Simulation summary

Within r²SCAN, against HSE06's band edges, Mn on Si's site in 4H-SiC (P63mc) is found to have a defect's donor level, below the conduction-band bottom of 1.67 eV, a defect's acceptor level, above the valence-band top of 1.94 eV and a defect's deepest level, from the nearer band edge of 1.47 eV.

Ac5SiSe4 (I4/m) was studied in r²SCAN+rVV10, where its volume equals 31.9 Å³ per atom.

MnP-type RhGe (111) was studied in DFT-r2SCAN, where its work function equals 4.44 eV.

Within HSEsol, Hg2CuBSe4 (I-4) is found to have a formation energy of -0.27 eV per atom.

Al2InAs3 (Cc) was studied in r²SCAN, without spin-orbit coupling, averaged at 300 K, over all directions, where its mean hole mass equals 0.52 mₑ.

CrSc15Mg8O32 (R-3m) was studied in PBE0, where its calculated band gap equals 5.73 eV.

Within G0W0@r²SCAN, AlYO3 (Pnma) is found to have a calculated band gap by G0W0 of 8.38 eV.

AlTi2Sb3 (P-4m2) was studied in DFT-r2SCAN, where its formation energy equals -0.41 eV per atom.